First-principles data

Within r2SCAN meta-GGA, Zr4RhCu [I422, tetragonal] is found to have an electric field gradient (EFG) V_zz at copper nuclei of -0.89 ×10²¹ V/m², a Cu quadrupolar asymmetry parameter η_Q of 0.00, a Cu quadrupolar coupling constant C_Q (absolute value) of 4.74 MHz and a highest Cu NQR frequency of 2.37 MHz.
Hf4InC2S [P-6m2, hexagonal] was studied in r2SCAN meta-GGA, where its electric field gradient (EFG) V_zz at indium nuclei equals -25.8 ×10²¹ V/m², its In quadrupolar asymmetry parameter η_Q equals 0.00, its In quadrupolar coupling constant C_Q (absolute value) equals 482 MHz, its highest In NQR frequency equals 80.3 MHz, its electric field gradient (EFG) V_zz at carbon nuclei equals 0.29 ×10²¹ V/m² and its C quadrupolar asymmetry parameter η_Q equals 0.00.